Relaxed structures from a DFT study of Ru(CO)4 adsorbed on Ru/Si-terminated CsCl-type RuSi(110) precovered with 4.1 CO per nm²

They can include metastable forms and reference structures, such as a clean host or a free molecule. Learned potentials proposed many of the starting structures, and made any amorphous part.

A slab (C8O8Ru33Si32), relaxed in rev-vdW-DF2 with the first 32 atoms held:
81
Lattice="10.1525 0 0 -3.3842 9.5719 0 0 0 25" pbc="T T F"
Ru 0.846 1.196 6
Si 3.384 1.196 6
Ru 5.922 1.196 6
Si 8.46 1.196 6
Si 0 3.59 6
Ru 2.538 3.59 6
Si 5.076 3.59 6
Ru 7.614 3.59 6
Ru -0.846 5.982 6
Si 1.692 5.982 6
Ru 4.23 5.982 6
Si 6.768 5.982 6
Si -1.692 8.375 6
Ru 0.846 8.375 6
Si 3.384 8.375 6
Ru 5.922 8.375 6
Si 0 0 8.072
Ru 2.538 0 8.072
Si 5.076 0 8.072
Ru 7.614 0 8.072
Ru -0.846 2.393 8.072
Si 1.692 2.393 8.072
Ru 4.23 2.393 8.072
Si 6.768 2.393 8.072
Si -1.692 4.786 8.072
Ru 0.846 4.786 8.072
Si 3.384 4.786 8.072
Ru 5.922 4.786 8.072
Ru -2.538 7.179 8.072
Si 0 7.179 8.072
Ru 2.538 7.179 8.072
Si 5.076 7.179 8.072
Ru 0.846 1.197 10.147
Si 8.456 1.181 10.15
Ru 2.571 3.582 10.145
Si 5.107 3.62 10.149
Ru 7.676 3.55 10.14
Ru 4.23 5.983 10.07
Si 3.354 8.345 10.149
Ru 0.784 8.415 10.14
Ru 5.89 8.383 10.145
Si 3.389 1.212 10.15
Ru 5.923 1.196 10.16
Si 0.008 3.592 10.176
Ru -0.846 5.983 10.161
Si 1.691 5.992 10.165
Si 6.769 5.973 10.165
Si -1.7 8.374 10.175
Ru 5.926 4.807 12.083
Ru 2.534 7.159 12.083
Si 1.718 2.434 12.177
Si 6.797 2.404 12.217
Ru 0.885 4.727 12.229
Si 3.389 4.811 12.226
Si 5.072 7.154 12.226
Ru 7.575 7.239 12.23
Si 6.743 9.532 12.177
Si 1.664 9.56 12.218
Ru 2.536 0.092 12.289
Ru 9.309 2.302 12.289
Ru 4.3 2.439 12.312
Si 8.42 4.689 12.277
Si 0.041 7.278 12.278
Ru 4.162 9.525 12.313
C 2.396 0.241 14.186
C -0.709 2.16 14.186
C 4.407 2.607 14.204
Ru -0.847 5.983 14.179
C 4.058 9.36 14.204
C 0.891 4.756 14.321
C 7.565 7.215 14.317
O 1.536 4.313 15.196
O 6.924 7.658 15.194
O 2.304 0.405 15.323
O -0.62 2.002 15.325
O 4.528 2.728 15.344
O 3.942 9.239 15.345
C 8.316 4.872 15.429
C 0.129 7.098 15.437
O 7.671 4.292 16.183
O 0.762 7.682 16.197

A slab (C8O8Ru33Si32), relaxed in rev-vdW-DF2 with the first 32 atoms held:
81
Lattice="10.1525 0 0 -3.3842 9.5719 0 0 0 25" pbc="T T F"
Ru 0.846 1.196 6
Si 3.384 1.196 6
Ru 5.922 1.196 6
Si 8.46 1.196 6
Si 0 3.59 6
Ru 2.538 3.59 6
Si 5.076 3.59 6
Ru 7.614 3.59 6
Ru -0.846 5.982 6
Si 1.692 5.982 6
Ru 4.23 5.982 6
Si 6.768 5.982 6
Si -1.692 8.375 6
Ru 0.846 8.375 6
Si 3.384 8.375 6
Ru 5.922 8.375 6
Si 0 0 8.072
Ru 2.538 0 8.072
Si 5.076 0 8.072
Ru 7.614 0 8.072
Ru -0.846 2.393 8.072
Si 1.692 2.393 8.072
Ru 4.23 2.393 8.072
Si 6.768 2.393 8.072
Si -1.692 4.786 8.072
Ru 0.846 4.786 8.072
Si 3.384 4.786 8.072
Ru 5.922 4.786 8.072
Ru -2.538 7.179 8.072
Si 0 7.179 8.072
Ru 2.538 7.179 8.072
Si 5.076 7.179 8.072
Ru 0.914 1.159 10.12
Si 8.48 1.212 10.129
Ru 2.569 3.579 10.147
Si 5.085 3.613 10.13
Ru 7.618 3.595 10.07
Ru 4.172 6.033 10.121
Ru 5.902 8.401 10.146
Si 3.394 1.193 10.163
Ru 5.927 1.203 10.161
Si 0 3.571 10.152
Ru -0.838 5.99 10.161
Si 1.678 5.982 10.191
Si 6.752 5.976 10.153
Si -1.688 8.361 10.191
Ru 0.843 8.373 10.195
Si 3.378 8.383 10.163
Ru 9.309 2.357 12.059
Ru 5.887 4.777 12.06
Si 1.687 2.397 12.203
Si 6.789 2.421 12.202
Ru 0.888 4.719 12.231
Si 8.389 4.684 12.162
Si 3.374 4.772 12.214
Si 5.085 7.176 12.204
Ru 7.542 7.194 12.224
Si 1.691 9.569 12.221
Si 6.76 9.555 12.215
Ru 2.526 0.038 12.32
Ru 7.62 0.043 12.318
Ru 4.273 2.409 12.318
Ru 2.575 7.183 12.319
Si 0.025 7.214 12.358
C 2.431 0.115 14.223
C 7.718 0.194 14.209
C 4.378 2.557 14.209
Ru -0.978 5.799 14.17
C 2.695 7.108 14.221
C 0.785 4.582 14.306
C 7.461 7.042 14.318
O 1.387 4.098 15.19
C 8.242 4.459 15.223
O 6.794 7.461 15.188
O 2.355 0.214 15.369
O 7.78 0.319 15.354
O 4.476 2.661 15.353
O 2.823 7.062 15.366
C -0.26 6.791 15.688
O 7.692 3.669 15.851
O 0.095 7.282 16.663

A slab (C8O8Ru33Si32), relaxed in rev-vdW-DF2 with the first 32 atoms held:
81
Lattice="10.1525 0 0 -3.3842 9.5719 0 0 0 25" pbc="T T F"
Ru 0.846 1.196 6
Si 3.384 1.196 6
Ru 5.922 1.196 6
Si 8.46 1.196 6
Si 0 3.59 6
Ru 2.538 3.59 6
Si 5.076 3.59 6
Ru 7.614 3.59 6
Ru -0.846 5.982 6
Si 1.692 5.982 6
Ru 4.23 5.982 6
Si 6.768 5.982 6
Si -1.692 8.375 6
Ru 0.846 8.375 6
Si 3.384 8.375 6
Ru 5.922 8.375 6
Si 0 0 8.072
Ru 2.538 0 8.072
Si 5.076 0 8.072
Ru 7.614 0 8.072
Ru -0.846 2.393 8.072
Si 1.692 2.393 8.072
Ru 4.23 2.393 8.072
Si 6.768 2.393 8.072
Si -1.692 4.786 8.072
Ru 0.846 4.786 8.072
Si 3.384 4.786 8.072
Ru 5.922 4.786 8.072
Ru -2.538 7.179 8.072
Si 0 7.179 8.072
Ru 2.538 7.179 8.072
Si 5.076 7.179 8.072
Ru 5.886 1.226 10.11
Si 8.448 1.176 10.15
Ru 2.602 3.549 10.137
Si 0.014 3.607 10.15
Ru -0.886 6.006 10.11
Ru 5.981 8.328 10.137
Ru 0.817 8.396 10.134
Ru 0.825 1.211 10.163
Si 3.384 1.195 10.152
Si 5.087 3.599 10.182
Ru 7.639 3.572 10.163
Si 1.682 5.961 10.163
Ru 4.218 5.991 10.159
Si 6.762 5.969 10.182
Si -1.691 8.375 10.152
Si 3.401 8.391 10.163
Ru 7.633 0.014 12.078
Ru 0.839 4.763 12.077
Si 1.702 2.428 12.222
Si 6.799 2.39 12.226
Si -1.679 4.758 12.226
Ru 5.933 4.777 12.232
Si 0.027 7.167 12.181
Ru 2.451 7.24 12.214
Si 1.712 9.549 12.181
Si 6.738 9.551 12.222
Ru 2.486 0.035 12.285
Ru 4.291 2.325 12.295
Si 3.321 4.689 12.278
Ru -2.456 7.143 12.296
Si 5.146 7.27 12.279
Ru 9.304 2.395 12.365
C 2.408 0.09 14.19
C 4.421 2.234 14.201
Ru 4.141 6.043 14.176
C -2.328 7.051 14.201
C -0.805 2.365 14.256
C 2.391 7.282 14.264
C 5.854 4.832 14.369
O 1.749 7.736 15.139
O 6.503 4.372 15.229
O 2.304 0.163 15.335
O 4.55 2.115 15.34
O -2.175 6.968 15.34
O -0.773 2.344 15.409
C 3.156 4.918 15.416
C 4.872 7.343 15.422
O 2.521 4.314 16.159
O 5.227 8.139 16.171

A slab (C8O8Ru33Si32), relaxed in rev-vdW-DF2 with the first 32 atoms held:
81
Lattice="10.1525 0 0 -3.3842 9.5719 0 0 0 25" pbc="T T F"
Ru 0.846 1.196 6
Si 3.384 1.196 6
Ru 5.922 1.196 6
Si 8.46 1.196 6
Si 0 3.59 6
Ru 2.538 3.59 6
Si 5.076 3.59 6
Ru 7.614 3.59 6
Ru -0.846 5.982 6
Si 1.692 5.982 6
Ru 4.23 5.982 6
Si 6.768 5.982 6
Si -1.692 8.375 6
Ru 0.846 8.375 6
Si 3.384 8.375 6
Ru 5.922 8.375 6
Si 0 0 8.072
Ru 2.538 0 8.072
Si 5.076 0 8.072
Ru 7.614 0 8.072
Ru -0.846 2.393 8.072
Si 1.692 2.393 8.072
Ru 4.23 2.393 8.072
Si 6.768 2.393 8.072
Si -1.692 4.786 8.072
Ru 0.846 4.786 8.072
Si 3.384 4.786 8.072
Ru 5.922 4.786 8.072
Ru -2.538 7.179 8.072
Si 0 7.179 8.072
Ru 2.538 7.179 8.072
Si 5.076 7.179 8.072
Ru 0.914 1.156 10.126
Si 8.48 1.22 10.149
Si 0.016 3.57 10.136
Ru 2.608 3.553 10.13
Ru 7.575 3.632 10.132
Ru -0.892 6.016 10.134
Si 3.396 1.202 10.158
Ru 5.937 1.199 10.163
Si 5.092 3.622 10.187
Si 1.67 5.946 10.159
Ru 4.201 6.004 10.156
Si 6.764 6.001 10.175
Si -1.699 8.37 10.178
Ru 0.855 8.369 10.163
Si 3.374 8.381 10.156
Ru 5.901 8.402 10.158
Ru -0.827 2.374 12.078
Ru 0.845 4.737 12.084
Si 0.008 0.046 12.21
Si 6.795 2.434 12.189
Si -1.615 4.713 12.204
Si 3.354 4.767 12.216
Si -0.042 7.137 12.19
Si 5.005 7.221 12.182
Si 1.703 9.568 12.189
Ru 2.581 0.023 12.32
Ru 7.593 0.011 12.33
Si 1.668 2.401 12.313
Ru 4.278 2.413 12.325
Ru 5.891 4.892 12.272
Ru 2.487 7.153 12.327
Ru 7.558 7.254 12.281
C 7.617 0.049 14.229
C 4.416 2.365 14.223
C 2.404 7.051 14.223
C -0.7 9.47 14.216
C 5.695 5.204 14.306
Ru 7.794 5.312 14.342
C 7.178 7.397 14.259
O 6.816 8.094 15.135
O 4.883 5.299 15.154
O 7.577 0.05 15.38
O 4.524 2.328 15.371
C 7.707 3.746 15.438
O 2.327 7.007 15.371
O -0.613 9.391 15.363
C -1.086 5.987 15.622
O 7.633 2.858 16.165
O -0.377 6.377 16.437

A slab (C8O8Ru33Si32), relaxed in rev-vdW-DF2 with the first 32 atoms held:
81
Lattice="10.1525 0 0 -3.3842 9.5719 0 0 0 25" pbc="T T F"
Ru 0.846 1.196 6
Si 3.384 1.196 6
Ru 5.922 1.196 6
Si 8.46 1.196 6
Si 0 3.59 6
Ru 2.538 3.59 6
Si 5.076 3.59 6
Ru 7.614 3.59 6
Ru -0.846 5.982 6
Si 1.692 5.982 6
Ru 4.23 5.982 6
Si 6.768 5.982 6
Si -1.692 8.375 6
Ru 0.846 8.375 6
Si 3.384 8.375 6
Ru 5.922 8.375 6
Si 0 0 8.072
Ru 2.538 0 8.072
Si 5.076 0 8.072
Ru 7.614 0 8.072
Ru -0.846 2.393 8.072
Si 1.692 2.393 8.072
Ru 4.23 2.393 8.072
Si 6.768 2.393 8.072
Si -1.692 4.786 8.072
Ru 0.846 4.786 8.072
Si 3.384 4.786 8.072
Ru 5.922 4.786 8.072
Ru -2.538 7.179 8.072
Si 0 7.179 8.072
Ru 2.538 7.179 8.072
Si 5.076 7.179 8.072
Ru 5.985 1.139 10.121
Ru 0.829 1.199 10.146
Si 3.401 1.233 10.129
Ru 2.505 3.615 10.09
Si 5.074 3.568 10.13
Ru 4.289 5.935 10.113
Si 3.369 8.345 10.14
Ru 0.775 8.424 10.13
Si 8.457 1.185 10.159
Si -0.005 3.605 10.183
Ru 7.616 3.59 10.184
Ru -0.85 5.983 10.177
Si 1.692 5.992 10.159
Si 6.787 5.98 10.198
Si -1.702 8.376 10.182
Ru 5.901 8.371 10.161
Ru 4.265 2.4 12.05
Ru 2.545 7.177 12.055
Si 5.054 0.003 12.23
Si 1.721 2.445 12.167
Si 6.759 2.389 12.234
Ru 0.917 4.734 12.228
Si 3.373 4.786 12.2
Si 5.074 7.176 12.226
Si 0.054 7.3 12.24
Si 6.747 9.545 12.195
Ru 2.526 0.115 12.284
Ru 9.29 2.343 12.288
Si 8.425 4.727 12.345
Ru 5.87 4.781 12.314
Ru -2.556 7.226 12.261
Ru 4.183 9.534 12.336
C 2.5 0.361 14.171
C -0.673 2.188 14.175
C 5.69 4.707 14.205
Ru -0.717 6.054 14.198
C 4.121 9.361 14.234
C 0.979 4.819 14.336
C -2.486 7.259 14.352
O 1.646 4.372 15.191
O 7.038 7.703 15.238
O 2.479 0.578 15.304
O -0.55 2.03 15.312
O 5.519 4.662 15.345
C 0.304 7.241 15.354
O 4.038 9.235 15.376
C -1.495 4.995 15.636
O 0.971 7.854 16.062
O 8.264 4.45 16.566

A slab (C4O4Ru32Si32), relaxed in rev-vdW-DF2 with the first 32 atoms held:
72
Lattice="10.1525 0 0 -3.3842 9.5719 0 0 0 25" pbc="T T F"
Ru 0.846 1.196 6
Si 3.384 1.196 6
Ru 5.922 1.196 6
Si 8.46 1.196 6
Si 0 3.59 6
Ru 2.538 3.59 6
Si 5.076 3.59 6
Ru 7.614 3.59 6
Ru -0.846 5.982 6
Si 1.692 5.982 6
Ru 4.23 5.982 6
Si 6.768 5.982 6
Si -1.692 8.375 6
Ru 0.846 8.375 6
Si 3.384 8.375 6
Ru 5.922 8.375 6
Si 0 0 8.072
Ru 2.538 0 8.072
Si 5.076 0 8.072
Ru 7.614 0 8.072
Ru -0.846 2.393 8.072
Si 1.692 2.393 8.072
Ru 4.23 2.393 8.072
Si 6.768 2.393 8.072
Si -1.692 4.786 8.072
Ru 0.846 4.786 8.072
Si 3.384 4.786 8.072
Ru 5.922 4.786 8.072
Ru -2.538 7.179 8.072
Si 0 7.179 8.072
Ru 2.538 7.179 8.072
Si 5.076 7.179 8.072
Ru 2.603 3.541 10.136
Ru 7.679 3.542 10.135
Ru -0.846 5.982 10.076
Si 1.692 5.982 10.149
Ru 4.23 5.982 10.076
Si 6.768 5.983 10.15
Ru 0.782 8.423 10.135
Ru 5.857 8.424 10.136
Ru 0.846 1.196 10.177
Si 3.384 1.196 10.168
Ru 5.922 1.196 10.177
Si 8.46 1.197 10.168
Si 0.026 3.621 10.172
Si 5.102 3.62 10.172
Si -1.718 8.344 10.172
Si 3.358 8.345 10.172
Ru 0.878 4.813 12.094
Ru 5.952 4.812 12.095
Ru 2.509 7.153 12.095
Ru 7.583 7.152 12.094
Si 1.711 2.431 12.205
Si 6.788 2.432 12.204
Si 1.673 9.533 12.204
Si 6.749 9.534 12.205
Ru -0.82 2.409 12.344
Ru 4.255 2.406 12.345
Si -1.673 4.823 12.295
Si 3.404 4.821 12.296
Si -0.02 7.142 12.295
Si 5.056 7.144 12.296
Ru -0.872 9.556 12.344
Ru 4.205 9.559 12.345
C -0.699 2.482 14.236
C 4.371 2.467 14.238
C -0.993 9.483 14.236
C 4.09 9.497 14.238
O -0.615 2.531 15.386
O 4.449 2.505 15.389
O -1.078 9.435 15.386
O 4.012 9.46 15.389
